According to r2SCAN, P substituting for W at the coincidence interface of tetragonal WSi2(110) with Ti-terminated TiN(111) (substituting on the most open W site, one solute atom per 0.71 nm², matched at 4:9 surface cells, rotated by 0.2°, TiN strained by 1.2% and 0.4%) (remark: not checked against measurements; an idealized interface, with no sites tried inside the TiN) has a segregation energy E_seg (zero: solute substituting in bulk WSi2, negative: bound) of -3.90 eV.
At the PBEsol level, Si substituting for W at the (114)[1-10] symmetric tilt grain boundary in C11b WSi2 (one antisite atom per 0.82 nm²) (remark: not checked against measurements; the antisite atom relaxes over 1 Å off that site) shows an E_seg at the most stable segregation site, relative to a substitutional site in bulk WSi2 (negative if bound) of -2.66 eV.